Simulation summary

Ag2Cu(NO3)4 (space group P-1) by DFT-r2SCAN → effective electron mass at 9° to the [1−11] direction 19 m_e
TlAgFe2Br8 (space group C2/m) by r2SCAN+U+rVV10 → effective mass of electrons along the crystallographic b axis 15 m_e, effective electron mass at 15° to the [10−1] direction 20 m_e, effective electron mass at 22° to the [101] direction 34 m_e